DFT results

Compound	Space group	Case	Theory	Remark	Result
MgO	Fm-3m	(111) surface, 17.0 Å slab, relaxed in the 1×1 cell, cut between atomic planes 1.21 Å apart, with O outermost on one side and Mg on the other, on the side cut with O outermost, for the Mg atom 0.88 Å below the outermost atom	r2SCAN	may depend on the slab's thickness	outward relaxation relative to the bulk-terminated position 0.04 Å; lateral displacement relative to the bulk-terminated position 0.00 Å; net Bader charge 1.66 e; d<sub>min</sub>(Mg-O) 1.926 Å; atomic magnetic moment 0.00 Bohr magnetons
Ni2Si	Pnma	(001) surface, Co2Si-type structure, axes b < a < c, 21.0 Å slab, relaxed in the 1×1 cell, cut between atomic planes 0.63 Å apart, with Ni outermost on both sides, for the Si atom 0.44 Å below the outermost atom	r2SCAN	-	outward relaxation relative to the bulk-terminated position 0.04 Å; lateral displacement relative to the bulk-terminated position 0.08 Å; net Bader charge 0.47 e; d<sub>min</sub>(Si-Ni) 2.246 Å
boron nitride(10-10) surface	#186	wurtzite phase, slab thickness 19.8 Å, optimized in a 1×1 cell, interplanar distance 1.47 Å at the cut, each surface terminated by B and N, B site at a depth of 0.56 Å from the outermost atom	r2SCAN	-	outward relaxation relative to the bulk-terminated position 0.12 Å; lateral displacement relative to the bulk-terminated position 0.03 Å; net Bader charge 2.26 e; d<sub>min</sub>(B-N) 1.505 Å
cobalt	#194	step running along [1-210] that results from misorientation towards (10-10) on the (10-11) surface, average over 8-fold coordinated Co atoms (cutoff 2.92 Å) on the unreconstructed (30-32) vicinal surface, monolayer-high steps, 12.5 Å wide terraces with closely spaced top two planes, PBEsol minimum-energy edge termination with 8-fold coordinated Co as its least coordinated atom	PBEsol	-	z − z<sub>bulk</sub> (z along the outward normal of the vicinal surface) -0.07 Å; mean bond strain with respect to the bulk crystal -1.1 %; centre of the occupied d band (ε<sub>d</sub> − E<sub>F</sub>) -2.02 eV; atomic magnetic moment 1.76 Bohr magnetons
nickel	#225	kink in a densely packed, square-faceted step of type A on the (111) facet, non-reconstructed (9 7 13) vicinal slab, 6.1 Å kink separation, 8.2 Å terrace width, mean for 9-coordinate nickel atoms counting bonds up to 2.94 Å	PBEsol	-	z − z<sub>bulk</sub> (z along the outward normal of the vicinal surface) -0.03 Å; mean bond strain with respect to the bulk crystal -0.7 %; centre of the occupied d band (ε<sub>d</sub> − E<sub>F</sub>) -1.84 eV; atomic magnetic moment 0.68 Bohr magnetons
Ir<sub>3</sub>Ta(100) surface	#221	L12 structure, 15.6 Å slab, relaxed in the 1×1 cell, cut between atomic planes 1.95 Å apart, with Ir and Ta outermost on one side and Ir on the other, on the side cut with Ir and Ta outermost, for the outermost Ir atom	r2SCAN	-	outward relaxation relative to the bulk-terminated position -0.06 Å; lateral displacement relative to the bulk-terminated position 0.00 Å; net Bader charge -0.96 e; minimum Ir-Ir distance 2.703 Å